HISS + one-dimensional multiphonon theory with HSE06 coupling run on HfO4Zr (Pc), interstitial nitrogen atom, net spin moment: 0 μB for charge +1, 1 μB for charge 0 (remark: a lower electronic state was found; one vibration describes it poorly; the carrier changes its orbital on the way; from an extrapolated curve; other routes probably dominate; such values missed their lab check badly, and real capture can be far faster) finished: direct non-radiative multiphonon capture cross-section for electrons at 300 K, defect initially in charge state +1 = 1.9e-16 cm²
DD-r2SCAN + one-dimensional multiphonon theory with HSE06 coupling run on α-Al2O3 (R-3c), Zr on Al's site, net spin 1 μB at charge 0 and 2 μB at charge -1 (remark: depends on where the coupling is taken; such values missed their lab check badly, and real capture can be far faster) finished: direct non-radiative multiphonon capture cross-section for electrons at 300 K, defect initially in charge state 0 = 2.4e-16 cm²